* monoclinic hafnium dioxide (space group P21/c, #14), In dopant on a Hf site, total magnetic moment 2 μB for q = +1 and 1 μB for q = 0: DD-r²SCAN (remark: the same atoms are lower as another defect; such values missed their lab check) effective phonon energy at charge +1, +1/0 configuration coordinate 26 meV, Franck–Condon energy EFC in final charge state 0, from the ground-state geometry of initial charge state +1 1.26 eV, HR factor, q = 0, starting at the q = +1 geometry 38, effective phonon energy at charge 0, +1/0 configuration coordinate 29 meV, 0 K emission peak width (FWHM) for capture of a CBM electron by the +1 charge state 0.51 eV
* tetragonal (P42/nmc) HfO2 with Y on 9.38% of the cation sites and P on 9.38% of the cation sites, stress-free, one quasi-random Hf26Y3P3O64 cell: r²SCAN+rVV10 (remark: the tetragonal cell is distorted, and is tetragonal only on average) effective coordination number of Y 7.1, mean bond length at Y sites 2.293 angstrom, effective coordination number of Hf 6.1, mean bond length at Hf sites 2.111 angstrom, effective coordination number of P 4.0, mean bond length at P sites 1.564 angstrom
* H2 on the Ru(0001) surface covered by one monolayer of H occupying fcc threefold hollows, non-dissociative adsorption, θ = 0.99 nm⁻²: rev-vdW-DF2 (remark: not checked against measurements) electronic adsorption energy ΔE_ads, exothermic negative -0.05 eV
* the gas-phase dissociative ionization e⁻ + CoH(CO)4 → Co(CO)4 + H⁺ + 2 e⁻: PBE0-D3(BJ)//ωB97X-D3(BJ) (remark: not checked against measurements; the double hybrid and the other functionals disagree) minimum energy thermochemically required for the reaction at 0 K 16.07 eV
* gaseous BMe3(OH2): PBE0-D3(BJ) molecular dipole moment 3.17 D, ε_HOMO -7.78 eV, calculated E_gap (HOMO-LUMO) 7.02 eV, zero-point energy (ZPE) 366.4 kJ/mol, standard molar entropy S°_m(298 K) 365 J/(mol K), harmonic wavenumber of the most intense infrared absorption 579 cm^-1
* diffusion of the interstitial N along the Σ3 (111)[1-10] symmetric tilt grain boundary in CsCl-type NiAl: DFT (r2SCAN) (remark: not checked against measurements) energy barrier to migration along [1-10] 1.07 eV, energy barrier to migration along [11-2] 1.07 eV, migration barrier along the easiest direction, referenced to bulk 0.53 eV, migration barrier in the easiest direction minus the bulk's, plus the segregation energy -0.69 eV
* Fe-doped wurtzite AlN with Fe on 16.7% of cation sites, stress-free, Al40Fe8N48 SQS supercell, one configuration: DFT (r2SCAN) (remark: the same calculation in r2SCAN+rVV10 missed its lab check; an electronic state is unsure) kt^2 5.2 %
* Hf0.5Zr0.5O2 (monoclinic, P21/c), 0% biaxial strain relative to the polar phase's (111) plane, lowest-energy orientation for this phase, one Hf16Zr16O64 SQS cell: DFT (r2SCAN) (remark: not checked against measurements; the monoclinic phase is strongly distorted) total energy difference with respect to the Pca2_1 ferroelectric film 26.6 meV per formula unit
* a-InGaZnO4 with OH coverage of 6.9 nm⁻², surface Zn atom (bonded to 4 O; 1.5 Å below the adsorbate-free surface's top heavy atom) beside the adsorbed product of the step O-H* + O-Mg(C5H5)* → (O)2Mg* + CpH (earlier: MgCp2 binds at O-H and loses Cp as CpH), adsorption density 0.86 nm⁻²: r²SCAN+rVV10 (remark: one small patch, and a learned potential made the glass; the surface is metastable, as it has a lower form; the product may have lower forms) minimum bond distance r_min(Zn–O) 1.87 angstrom, distance from Zn to its farthest bonded O neighbor 2.07 angstrom
* amorphous In-Ga mixed oxide with a molar In-to-Ga ratio of 3:1, O atom (neighbours Ga at 1.88 Å (which has 4 O), Ga at 1.91 Å (4 O), In at 2.19 Å (5 O), In at 2.55 Å (6 O); 2.25 Å from the defect) at an O vacancy (charge +2; the missing O was bonded to 4 In and 1 Ga; nearest metals Ga at 2.2 Å, In at 2.2 Å, In at 2.4 Å, In at 2.5 Å and In at 2.6 Å), spectrum broadened by 1 eV, photon energies calibrated using the experimental ZnO peak: r²SCAN with a full core hole (remark: not checked against measurements; a learned potential made the glass; includes a lasting rearrangement of the glass) O K-edge σ_abs at peak 1 of 2 1.15 Mb, O K-edge absorption cross section at the 2nd of 2 peaks 0.68 Mb
* amorphous In-Zn oxide (In:Zn = 1:1), O atom (bonded to 2 In and 2 Zn; 2.99 Å from the defect) at interstitial H (charge -1; as a hydroxyl; nearest metals Zn at 2.0 Å, In at 2.4 Å, In at 2.7 Å, In at 2.7 Å and In at 3.0 Å): DFT (r2SCAN) (remark: not checked against measurements; a learned potential made the glass; metals trap two of the electrons, and in HSE06 such forms are almost never as stable as charge +1; without the cell's charged background, about 0.2 eV higher per unit of positive charge; with the core hole its sign may differ) O 1s binding energy shift without final-state effects, relative to the O average in the defect-free film -0.02 eV, initial-state oxygen 1s core-electron binding energy minus that of the same atom without the defect 0.06 eV
* CH3CH(CH3)NCHCHNC(CH2)CH3 on the Ni/Si-terminated (111) surface of NiSi: rev-vdW-DF2 (remark: this method missed its lab check) adsorbate binding energy (negative = attractive) -4.24 eV, E_form (ref. CH4(g), NH3(g), H2(g)) 5.38 eV
* 4H-SiC (space group P63mc), interstitial O next to interstitial O, 4H polytype, charge -2, Cs symmetry, local vibrational mode: the only one found about its light atoms, an asymmetric C-O-Si stretch: HSE06 at r²SCAN's lattice vibrational frequency in the harmonic approximation 1201 cm^-1
* alpha-aluminium oxide, F dopant on an O site paired with an interstitial H atom, charge -1, spin 1/2, about C1 symmetry, nucleus: F with 2 Al at 1.82 to 1.95 Å and 1 H at 2.00 Å, part of the defect, 2.87 Å from the atom with the most spin: DD-PBE0 on HSE06 geometries (remark: this charge is never the stable one) a_iso(¹⁹F) 337 MHz, ¹⁹F dipolar hyperfine coupling T (A∥ = A_iso + 2T) 89.3 MHz, net unpaired spin inside the atomic Voronoi polyhedron 0.072 electrons
* Y-doped wurtzite Al0.67Sc0.33N with Y on 8.33% of cation sites, (0001) film, εxx = εyy = -2%, single SQS cell (Al28Sc16Y4N48), single ferroelectric domain: DFT (r2SCAN) (remark: not checked against measurements) piezoelectric modulus e33 1.91 C/m2, piezoelectric modulus e31 -0.69 C/m2, piezoelectric modulus e15 -0.43 C/m2, e31,f -1.73 C/m2
* aqueous cleavage of the Si-O bond of Si(OH)F2-OSiH3 (a cluster model of SiO2) by water (helped by NH4⁺), 3 extra explicit H2O, [etchant] = 1 M, associative pathway: PBE0-D3(BJ)/SMD//B3LYP-D4 (remark: this method missed its lab check; the change with temperature is unreliable) decadic logarithm of the Eyring–Polanyi rate per bond in s⁻¹ at 80 °C with etchant at 1 mol dm⁻³ 3.7